Simulation summary

PET-MAD-S 1.6+D3(BJ) (machine-learned potential) gives In3NP2 (space group Imm2) a formation energy of -0.2 eV/atom. PBEsol gives Y incorporated on the Dy sublattice in DyNi2P2 (space group #139) (1 in every 5 substituted) a density of states within about 0.4 eV of the Fermi level of 1.083 states/eV per atom, a spin polarisation near the Fermi level of -64.53 %, a net spin moment of the cell of 18.49 μB and a largest spin moment on one atom of 4.696 μB. rev-vdW-DF2 predicts that Mn incorporated on the Si sublattice in 1T-silicon ditelluride (space group #164) (1 in every 9 substituted) (remark: doubtful) has a density of states within about 0.4 eV of the Fermi level of 0.421 states/eV per atom and a net spin moment of the cell of 2.53 μB. SevenNet-l3i5 (machine-learned potential) predicts that the (101) surface of Nb5Cr4Fe (space group P4/mmm) (12.0 Å film) has a surface energy of 2.3 J/m2. r2SCAN0 gives Hg6TeSSe4 (space group #8) (remark: doubtful: it includes the strain energy of another functional's geometry) an energy of mixing from Hg3SSe2 and Hg3TeSe2 in the Cmc21 structure of 3.897 meV/atom. OFR2 predicts that TaNb2N3 (space group P-3m1) has a density of states within about 0.4 eV of the Fermi level of 0.198 states/eV per atom. mBEEF gives Ru2RhAl3 (space group #164) a density of states within about 0.2 eV of the Fermi level of 0.462 states/eV per atom. PBEsol predicts that Y6MnSn2 (space group #189) has a density of states within about 0.2 eV of the Fermi level of 1.047 states/eV per atom, a spin polarisation near the Fermi level of 24.86 %, a shear modulus (Hill average) of 29.82 GPa, a Young's modulus (Hill average) of 76.14 GPa, an elastic constant C11 of 99.16 GPa and an elastic constant C12 of 27.62 GPa. r2SCAN+SOC predicts that RhPt3 (space group #166) (remark: doubtful: it includes the strain energy of another functional's geometry) has a formation energy of 0.0 eV/atom. HSE06 gives Ge incorporated on the Sn sublattice (3-fold site) in alpha-tin(II) fluoride (Ge doping level: 6.25%) a lattice constant a of 13.71 Å, a lattice constant b of 5.144 Å, a lattice constant c of 14.05 Å, a mean distance from the doped site to its 3 nearest neighbours of 1.879 Å and a change in volume per atom of 0.151 %. HSE06 predicts that Sr2Ag3In6 (space group #189) (remark: doubtful: it includes the strain energy of another functional's geometry) has a formation energy of -0.3 eV/atom. r²SCAN gives Ni substituting for Mn (next to 2 Ir and 10 Mn) in Mn5Ir (space group P-62m) (1 in 30) (remark: doubtful: the reference from which the result counts may be unsound) a substitution energy of -0.3 eV.